When C18H10S4 (space group P-1) (at 4 GPa) is calculated with HSE06+D3, the average volume per atom is 10.1 Å^3/atom.
We ran optB88-vdW on LaIrAs (space group I41md) (uniaxial strain ∥ [100]: -4.5%, transverse dimensions constant) (remark: doubtful: the average over energy may be far from the value at the Fermi level itself, and can even change the other way) and found that its mean density of states in a window of roughly ±0.2 eV centred on EF is 0.554 states/eV per atom.
We ran GGA-PBEsol on Fe4ZnGa3 (space group R-3m) (-2.4% uniaxial strain along [1-100]) and found that its magnetic moment is 0.50 μ_B/atom.
We ran DD-RSH-CAM on GaAl3P2Sb2 (space group Amm2) and found that its calculated Eg (direct) is 1.134 eV.
When Ca3HfTiO7 (space group I4mm) (pressurized to 16 GPa) is calculated with GW (G0W0@r2SCAN), the calculated VBM–CBM gap is 3.92 eV.
We ran SOGGA11-X on KNaLiCu3P2 (space group R3m) and found that its calculated Eg (direct) is 2.932 eV and its median optical transition energy E_med is 5.473 eV.
When Kr (space group P63/mmc) is calculated with LDA (VWN), the calculated Eg (direct) is 6.795 eV. Experimentally, Kr (solid, Fm-3m) has a band gap of 11.7 eV (from Wannier series limit, n=2 and 3 lines, optical exciton series).
When C3H5NTe2 (space group P-1) is calculated with TASK (remark: doubtful), the electron band mass is 1.45 m₀.
We ran GGA-PBEsol on BaFeSeO6 (space group C2) (parallel magnetic moments) and found that its average volume per atom is 13.4 Å^3/atom.
We ran r2SCAN+D3(BJ)-ATM on Zr5Al2C3 (space group R-3m) and found that its mean density of states in a window of roughly ±0.2 eV centred on EF is 0.277 states/eV per atom.
We ran GGA-PBEsol on Bi2GeO5 (space group Cmc21) and found that its calculated VBM–CBM gap is 2.29 eV. When Bi2GeO5 (orthorhombic, Cmc21) is measured, the optical gap is 3.35 eV (powder, nanostructure, from absorption edge near 370 nm, nanosheet microflowers, UV-vis diffuse reflectance).
We ran MACE-MPA-0 (machine-learned potential) on Y2Au3Si (space group Pmm2) (under biaxial strain of +1.5% in the (100) plane) and found that its average volume per atom is 21.6 Å^3/atom.